Crystal, Case, Theory, Remark, ΔE_elec (quintet minus septet) [eV]
gaseous Cr(PF3), name: (trifluorophosphine)chromium, B2GP-PLYP-D3(BJ)//ωB97X-D3(BJ), "the quintet is spin-contaminated, so the true gap may differ much", 0.47
gaseous ReI, name: rhenium monoiodide, r²SCAN-D4//ωB97X-D3(BJ), a ground state's spin is unsure, 0.49
gaseous MnMe, name: methylmanganese, B2GP-PLYP-D3(BJ)//ωB97X-D3(BJ), "the quintet is spin-contaminated, so the true gap may differ much; a ground state's spin is unsure", 0.12
gaseous ReBr, name: rhenium monobromide, PBE0-D3(BJ)//ωB97X-D3(BJ), a ground state's spin is unsure, 0.29
gaseous Mo(MeCp)⁻, "septet, anion of: (methylcyclopentadienyl)molybdenum", ωB97M-V//ωB97X-D3(BJ), "the quintet is spin-contaminated, so the true gap may differ much", 0.43
gaseous Mo(N2), name: (dinitrogen)molybdenum, ωB97M-V//ωB97X-D3(BJ), -, 0.68